DFT results

crystal  space group  system  method  remark  result
gas-phase dissociative electron attachment e⁻ + iPr → CH3CH + CH3⁻  -  parent molecule: isopropyl radical  r²SCAN-D4//ωB97X-D3(BJ)  not checked against measurements; a ground state's spin is unsure  0 K thermochemical limit for the reaction 4.06 eV
hydrogenated amorphous silicon carbide (SiC:H) with 42% H (modelled as Si40C44H60)  -  reaction Si-C + H2 → Si-H + H-C of one molecule with one Si-C bond, lowest found in a search over such bonds  PBE0-D3(BJ) on r²SCAN+rVV10 geometries  the same calculation in r2SCAN+rVV10 missed its lab check on reaction energies; the glass is a bond-switching model  Δ_rE relative to the infinitely separated molecule and glass, negative if exoergic -0.91 eV
amorphous Ga2O3  -  O atom (of a hydroxyl; neighbours Ga at 1.88 Å (which has 4 O), Ga at 1.99 Å (5 O); H at 0.983 Å; 0.98 Å from the defect) at interstitial H (charge +1; as a hydroxyl; nearest metals Ga at 2.4 Å, Ga at 2.5 Å, Ga at 2.7 Å, Ga at 3.1 Å and Ga at 3.3 Å)  r²SCAN with a full core hole  such values missed their lab check; a learned potential made the glass; includes a lasting rearrangement of the glass  E_onset(with defect) − E_onset(without defect) for the same atom's O K-edge absorption 1.50 eV; E_centroid(with defect) − E_centroid(without defect) for the same atom's O K-edge absorption 0.80 eV
cyclo-CCHCH2CHCHCHCHCH_ads at the Cu(111) surface  -  -  rev-vdW-DF2  -  net atoms-in-molecules (AIM) charge of the adsorbate -0.62 e; adsorbate-induced work function change, one adsorbate per 0.9 nm² -0.96 eV; harmonic ν_max of the adsorbate 3043 cm⁻¹
gas-phase reaction WCl6 + SiH4 → WHCl5 + SiH3Cl  -  -  ωB97M(2)//PBE0-D3(BJ)  not checked against measurements  ΔH_rxn at 298 K -3.8 kJ/mol
MnP-type RhSi(010) with 15.6 O atoms/nm², randomly deposited and annealed  -  average of 2 samples, 142 Å² surface supercell  PBEsol + Boltzmann transport  the same calculation in r2SCAN missed its lab check on pure metals  degree of diffuse electron scattering, 1 - p (0 when purely specular) 0.911; ⟨Δρ·d⟩ per surface, average over current directions, thick film 174.52 μΩ cm nm; resistivity size-effect coefficient per surface, Δρ × t, thick-film limit, transport along [100] 301.94 μΩ cm nm; resistivity size-effect coefficient per surface, Δρ × t, thick-film limit, transport along [001] 47.19 μΩ cm nm
reaction Ru(MeCp)2* → Ru(MeCp)* + (MeCp)* on Ru(0001)  -  -  rev-vdW-DF2  this method puts whole depositions too far uphill  surface reaction energy ΔE, each adsorbate in its own cell -2.25 eV
bare Mo(110)  -  O atom (in C5MoO5; bonded to C, and to 3 Mo of the surface) of the adsorbed product of the step Mo(CO)6 → Mo(CO)5* + CO*, coverage 0.89 per nm²  r²SCAN ΔSCF on r²SCAN+rVV10 geometries  not checked against measurements; the product may have lower forms  O 1s XPS chemical shift (work function of the adsorbate-free surface added) from O bound to C in gas-phase molybdenum hexacarbonyl -3.40 eV; initial-state part of the O 1s shift (relative to O bonded to C in gaseous hexacarbonylmolybdenum, after adding the adsorbate-free surface's work function) -0.22 eV; final-state (screening) part of the O 1s shift (relative to O bonded to C in gaseous hexacarbonylmolybdenum, after adding the adsorbate-free surface's work function) -3.18 eV
B-substituted 4H-SiC (P63mc, dopant concentration 7.6×10²⁰ cm⁻³, 1.56% of Si positions)  -  neutral impurity under periodic boundary conditions, hexagonal-layer site surrounded by 4 C, site-symmetry group 3m, cell held at the undoped r2SCAN lattice, without spin-orbit coupling  HSE06 on r²SCAN geometries  this method missed its lab check; another form is close in energy, and other methods may prefer it  calculated band gap change of the undoped host at the same hole concentration in a jellium background -0.021 eV; conductivity effective mass of the undoped host with an equal hole concentration in jellium 1.02 m_0; unscreened intraband plasma energy ħω_p of the undoped host cell charged with an equal number of holes in jellium 1.01 eV
neutral Rb atom interacting with a neutral Hf atom in vacuum  -  lowest electronic state found, classical scattering, repulsive part of the potential, vs. center-of-mass energy  scalar-relativistic r²SCAN  not checked against measurements  momentum transfer cross-section σ_mt at a collision energy of 100 eV 5.15 Å²; momentum transfer cross-section σ_mt at a collision energy of 300 eV 3.22 Å²; momentum transfer cross-section σ_mt at a collision energy of 1000 eV 1.79 Å²; momentum transfer cross-section σ_mt at a collision energy of 3000 eV 0.995 Å²
gas-phase ion-pair formation e⁻ + Ga(iPr)2 → Ga(iPr)⁺ + iPr⁻ + e⁻  -  -  r²SCAN-D4//ωB97X-D3(BJ)  not checked against measurements  0 K thermochemical limit for the reaction 8.39 eV
CF3CHO adsorbed on Rh(211)  -  -  optB88-vdW//rev-vdW-DF2  the same calculation in rev-vdW-DF2 missed its lab check  ΔE_ads (negative for stable adsorption) -1.62 eV; ΔE_form (ref. H2O(g), CH4(g), HF(g), H2(g)) 3.06 eV
subsurface interstitial H under the Pt(111) surface  -  2.1 H atoms/nm², most stable site 2.15 to 4.3 Å deep  rev-vdW-DF2  -  height h of H above the top atoms of the bare surface -3.22 angstrom; H–Pt nearest-neighbour distance 1.79 angstrom; net charge on hydrogen (Bader partitioning) 0.05 e
the gas-phase ligand exchange SiCl4 + AlH(CH3)2 → SiHCl3 + Al(CH3)2Cl  -  -  transition-state theory with Eckart tunneling on PW6B95-D3(BJ)//ωB97X-D3(BJ)  not checked against measurements; overstated, as the saddle lies below the reactants  log10 of the high-pressure-limit rate constant (cm³ molecule⁻¹ s⁻¹) at 100 °C -14.2; log10 of the high-pressure-limit rate constant (cm³ molecule⁻¹ s⁻¹) at 200 °C -14.3; log10 of the high-pressure-limit rate constant (cm³ molecule⁻¹ s⁻¹) at 300 °C -14.3; log10 of the high-pressure-limit rate constant (cm³ molecule⁻¹ s⁻¹) at 400 °C -14.3
amorphous InGaZnO4  -  O atom (bonded to 1 In, 1 Ga and 3 Zn; 2.61 Å from the defect) at an O vacancy holding two H (charge 0; as two H on metals; the missing O was bonded to 1 Ga and 3 Zn; nearest metals Zn at 1.7 Å, Zn at 1.9 Å, Zn at 2.5 Å, Ga at 3.1 Å and In at 3.4 Å)  r²SCAN  not checked against measurements; a learned potential made the glass; with the core hole its sign may differ  O 1s binding energy shift without final-state effects, relative to the O average in the defect-free film -0.12 eV; initial-state contribution to the O 1s binding energy shift, referenced to the same atom with no defect present -0.34 eV
tetragonal GeSi3  #115  Er-on-Ge substitution, ordered phase of the alloy  DD-RSH-CAM  may be too deep; a charge may not be stable; this method missed its lab check; 4f levels left out  E(0/-) - E_VBM 0.30 eV; E_CBM - E(0/-) 0.60 eV
elementary step *SiCl2OCH(CH2N(CH3)2)(CH3) → *SiClOCH(CH2N(CH3)2)(CH3) + *Cl over NiSi2(111) (Si-terminated)  -  -  optB88-vdW//rev-vdW-DF2  the same calculation in rev-vdW-DF2 missed its lab check  activation energy from the adsorbed reactant 0.89 eV
amorphous In-Ga-O with In:Ga = 3:1  -  O atom (bonded to 4 In at 2.10 to 2.47 Å), pristine structure from quench run 1  HSE06 on r²SCAN geometries  such values missed their lab check; a learned potential made the glass  NQCC C_Q for ¹⁷O 1.01 MHz
gas-phase dissociative ionization e⁻ + HfCp2(OMe) → HfCp2 + OCH3⁺ (rearranged) + 2 e⁻  -  -  ωB97M-V//ωB97X-D3(BJ)  not checked against measurements; a ground state's spin is unsure  0 K thermochemical limit for the reaction 12.24 eV
SiHF2* -> SiHF* + F* on δ-Ni2Si(100) with Ni termination, in the b < a < c setting  -  -  rev-vdW-DF2  not checked against measurements  surface reaction energy ΔE, each adsorbate in its own cell 0.70 eV
gas-phase reaction Li(OH) → Li + OH  -  -  a collision-limit estimate on ωB97M-V//PBE0-D3(BJ)  not checked against measurements  upper-limit estimate of log10(k_∞ / s⁻¹) at T = 200 °C -31.5; upper-limit estimate of log10(k_∞ / s⁻¹) at T = 300 °C -23.2; upper-limit estimate of log10(k_∞ / s⁻¹) at T = 400 °C -17.4
acetic acid attack in water that cleaves the Si–O bond of a Si(OH)F2-OSiH3 cluster used to model SiO2  -  3 additional explicit H₂O, etchant at 1 mol L⁻¹, associative reaction path  LC-ωPBE-D3(BJ)/SMD//B3LYP-D4  this method missed its lab check  maximum Gibbs energy rise from the reactants or any minimum to a later transition state at 25 °C 78.5 kJ/mol; log10 of the pseudo-first-order Eyring rate constant per bond in s⁻¹ at 25 °C and 1 mol/L etchant -1.0
ML CuInP2S6 (CuInP2S6 prototype)  -  in a form with no polar shift, on the polar form's lattice  LDA  not checked against measurements  E_rel (reference: polar phase) 214.43 meV per 10-atom cell
Sb1 Sn1 Ti1  Fddd  structure optimized with r2SCAN, axes chosen so that c > b > a  GGA-PBEsol  -  resistivity–mean free path product for transport along a, constant-λ approximation 19.3 ×10⁻¹⁶ Ω m²; b-axis ρ₀λ figure of merit in the constant-mean-free-path approximation 17.7 ×10⁻¹⁶ Ω m²; ρ₀λ product along c (constant mean free path approximation) 27.6 ×10⁻¹⁶ Ω m²; ratio λ/⟨σ⟩ of mean free path to direction-averaged conductivity (constant λ) 20.7 ×10⁻¹⁶ Ω m²
polar orthorhombic HfO2 (space group Pca2_1) with 12.5% of the cations replaced by Gd and 12.5% by Nb  -  fully relaxed, one Hf24Gd4Nb4O64 SQS, uniform shift-across (SA) switching path through Pbcm, O passing through the cation planes  r²SCAN  not checked against measurements  switching barrier E_b 143.4 meV per formula unit; energy of the switched state referenced to the as-built state, dopants staying on the same sites 0.9 meV per formula unit; spontaneous polarisation along c, taken as half the switched charge 69.2 μC/cm²
shorted PbTiO3-based FeCAP (P4mm phase, (001) orientation) with Pt(001) electrodes  -  17 cation planes thick, ending in PbO, fcc Pt strained to fit the film, abrupt single-domain model, with Sr in place of all the outermost cations at its top interface, at the bottom electrode  LDA on r²SCAN+rVV10 geometries  the same calculation in r2SCAN+rVV10 missed its lab check; carriers spilled into the film in r2SCAN+rVV10, so barriers and fields reflect a pinned band edge, not the interface; includes any change in the interface's bonding  n-type Schottky barrier for P away from the electrode relative to P toward it 0.26 eV
NiCl2(10-14) surface  -  reaction Ni(dmae)* + Cl* → Ni vacancy + NiCl(dmae)(g) (dmae = 2-dimethylaminoethoxide) at a top Ni atom (originally bonded to 5 Cl), 1.44 nm² surface cell  ωB97M-V//r²SCAN+rVV10  not checked against measurements  energy cost of releasing the etch product from the surface into the gas phase 3.99 eV
AlN (aluminum nitride)  -  Pd at the Al position (PdAl)  HSE  -  zero-phonon line for electron capture in charge state 0 3.12 eV; lattice relaxation energy for electron capture by the 0 charge state 0.58 eV; average vibrational quantum for electron capture by a centre of charge 0 85 meV; Huang–Rhys factor (lower bound) for electron capture in the 0 charge state 6.8; classical energy barrier to non-radiative electron capture by the defect in charge state 0 2.78 eV; peak emission energy E_em for electron capture at charge 0 (if radiative) 2.54 eV
fourth transition state in the aqueous cleavage of the Si-O bond of SiF3-OSi(OH)F2 (a cluster model of SiO2) by F⁻  -  3 further explicit waters, etchant at 1 mol/L, associative path; at this point: Si-O breaks  B3LYP-D4/C-PCM  the vibrations don't confirm a saddle  length of the Si–O bond to the leaving group 2.434 angstrom; magnitude of the imaginary wavenumber 15 cm⁻¹
Br-loss channel forming Mg(OH)⁻ in DEA to gaseous MgBr(OH)  -  -  r²SCAN-D4//ωB97X-D3(BJ)  not checked against measurements  0 K thermochemical limit for the reaction 3.15 eV
amorphous In-Ga-Zn-O (In:Ga:Zn = 10:1:1)  -  In atom (bonded to 5 O; 2.97 Å from the defect) at an O vacancy holding one H (charge -1; as H on metal; the missing O was bonded to 2 In and 1 Ga; nearest metals Ga at 2.0 Å, In at 2.7 Å, In at 3.0 Å, In at 3.1 Å and In at 3.4 Å)  r²SCAN  not checked against measurements; a learned potential made the glass; it may ionize in a larger cell; metals trap two of the electrons, and in HSE06 such forms are almost never as stable as charge +1; includes a lasting rearrangement of the glass; without the cell's charged background, about 0.2 eV higher per unit of positive charge; with the core hole its sign may differ  In 1s binding energy shift without final-state effects, relative to the In average in the defect-free film 0.21 eV; initial-state contribution to the In 1s binding energy shift, referenced to the same atom with no defect present 0.48 eV
Si dangling bond with mixed back-bonding (two O, one Si) near SiO2-covered Si(110)  -  1.4 Å into the amorphous SiO2 from interface 1, total charge +1, reaction: Si-H + H in a bond of the channel → bare Si + H2  r²SCAN  one path at one site in one model; the same calculation in HSE06 missed its lab check  E_a (forward) 1.41 eV; activation energy for the reverse reaction, E_a,r 1.17 eV; energy of the final state relative to the initial state 0.24 eV